Calculated properties

amorphous multicomponent oxide with In, Ga and Zn cations in a mole ratio of 4:2:3, O atom (bonded to 2 Ga and 2 Zn; 2.77 Å from the defect) at an O vacancy holding one H (charge +1; as H on metal; the missing O was bonded to 2 In and 2 Zn; nearest metals In at 2.0 Å, Zn at 2.2 Å, In at 2.3 Å, Zn at 2.6 Å and In at 3.4 Å) by LAK on r²SCAN geometries (remark: such values missed their lab check; a learned potential made the glass) → C_Q (e²qQ/h) of ¹⁷O 2.86 MHz